DFT results

ZrSnO4 [Cmmm] by G₀W₀@r2SCAN (with r2SCAN's spin-orbit coupling added) -> calculated least direct gap by G0W0 with spin-orbit coupling 4.37 eV, calculated excess of the least direct gap over the band gap by G0W0 with spin-orbit coupling 0.00 eV
Cs-K compound Cs₆K₇ [P6₃/mmc], (0001) facet by r2SCAN+rVV10 -> work function 1.96 eV
BiSc₃S₆ (bismuth scandium sulfide) [P2₁/m], (301̄) facet by r2SCAN+rVV10 -> surface energy 0.63 J/m²
Zr₅GeSb₃ [P6₃/mcm] by r2SCAN+rVV10 -> bulk modulus 125 GPa
La₇Ta₃W₄O₃₀ (lanthanum tantalum tungsten oxide) [P1̄], (001) facet by r2SCAN+rVV10 -> semilocal electron affinity 3.32 eV, semilocal ionisation energy 7.18 eV
Cs₂GeI₄ [I4/mmm], (001) facet by r2SCAN+rVV10 (remark: the crystal distorts in a learned potential) -> semilocal electron affinity 3.16 eV, semilocal ionisation energy 4.10 eV
MnW₇S₁₆ (manganese tungsten sulfide) [P6̄m2] by HSE06+D3 -> volume 16.9 Å³ per atom
KAlTe₂ (potassium aluminum telluride) [I4/mcm] by r2SCAN -> electronic permittivity by r2SCAN 5.71
AlTaO₄ (aluminum tantalum oxide) [Pbcn] by r2SCAN (on a learned potential's structures, which DFT didn't relax again where its forces were small, with any size correction from that potential's own relaxations) -> migration barrier for O by vacancies in all three directions 2.01 eV
Zn(H2PO2)2 [Pmma] by HSE06 -> calculated band gap 5.76 eV
FeSb₃O₇ [P2₁], (100) facet by HSE06, as a correction to r2SCAN+rVV10 -> ionisation energy by HSE06 6.02 eV, electron affinity by HSE06 3.47 eV
Lu₃ScS₆ (lutetium scandium sulfide) [R3], (0001) facet by r2SCAN -> surface energy 0.50 J/m²
Ti₁₆Ge₂Si₁₄B [P1], no spin by r2SCAN -> volume 14.6 Å³ per atom
YTa₃C₄ (yttrium tantalum carbide) [Cmmm], (201) facet by r2SCAN -> surface energy 1.40 J/m²
Rb₂ZnSnS₄ (rubidium zinc tin sulfide) [I4̄] by HSE06 -> calculated least direct gap 3.10 eV, calculated band gap with spin-orbit coupling 3.09 eV, density 3.45 g/cm³, energy above competing phases 35 meV/atom
Y₂CuGe₃ (yttrium copper germanide) [Fmmm] by r2SCAN+rVV10 -> density 6.48 g/cm³, energy above competing phases 15 meV/atom, cohesive energy 4.92 eV/atom, states at Fermi level 0.26 per eV per atom
Mg4HgS5 [R3m] by r2SCAN -> bulk modulus 59 GPa
NaBC [P63/mmc], (0001) surface by r2SCAN -> surface energy 0.86 J/m²
Sr3Mg8Cr(PO4)8 [P-1] by PBE0 (remark: the magnetic order is undecided) -> largest atomic moment 3.26 μB, magnetisation 0.07 T
Pd5Al2Si [Pbam] by r2SCAN, harmonic -> lowest optical phonon at Γ (negative if imaginary) by r2SCAN 50 cm⁻¹, highest phonon at Γ without the LO shift by r2SCAN 366 cm⁻¹, lowest phonon among the waves that double the cell (negative if imaginary) by r2SCAN -23 cm⁻¹, most imaginary phonon (negative, or 0 if there is none) by r2SCAN -23 cm⁻¹, top of the phonon spectrum by r2SCAN 371 cm⁻¹
SrCa₂WN₄ (strontium calcium tungsten nitride) [Pbca], calcium-site sodium by r2SCAN, against HSE06's band edges -> defect's donor level, below the conduction-band bottom 3.10 eV, defect's deepest level, from the nearer band edge 0.64 eV, dopant acceptor level above the valence-band top 0.64 eV
Ag₂GeTe₂Se [Cmc2₁] by HSE06 -> complexity factor of the holes in HSE06 2.9, hole mass in HSE06, in the lightest direction 0.70 mₑ, hole mass in HSE06, in the heaviest direction 1.53 mₑ, least vertical distance from the holes' band to the next, near its edge, in HSE06 0.09 eV, assured complexity factor of the holes in HSE06 1.6, assured density-of-states mass of the holes in HSE06 1.14 mₑ
ordered Hf₀.₇₅Zr₀.₂₅O₂ [P1̄], interstitial aluminum atom by the study of a defect (r2SCAN, against HSE06's band edges) -> defect's formation energy in mid-gap, under the growth that favours it -0.19 eV, interstitial's formation energy in mid-gap, from its element -0.67 eV
Lu₂O₂S [P3̄m1] by r2SCAN+rVV10 -> formation energy -3.50 eV per atom